When the asymmetric (-3 3 -4)/(0 3 -1) grain boundary with 60° misorientation in θ-CuAl2 is calculated with DFT-PBEsol (remark: not checked against measurements; sensitive to the k-points), the EGB is 0.31 J/m2.